Simulation summary

Formula  Symmetry  System  Functional  Energy difference ΔE with respect to the unstrained lattice [meV/atom]  Average in-plane stress (tensile positive) [GPa]
Ga₇N₂P₅  R3m  (0001)-plane biaxial strain: +0.5%  DFT (LDA)  0.566  1.031
In₂ScYN₄  Cm  (100)-plane biaxial strain: -1%  DFT (LDA)  3.196  -4.194